Simulation summary

* ThB12H12 (space group Cc): r²SCAN compression modulus 14 GPa
* CuYPbTe₃ (space group No. 63): r2SCAN+rVV10 mean net atomic charge of Pb from Bader analysis 0.89 e, mean net atomic charge of Y from Bader analysis 1.83 e, mean net atomic charge of Cu from Bader analysis 0.13 e, mean net atomic charge of Te from Bader analysis -0.95 e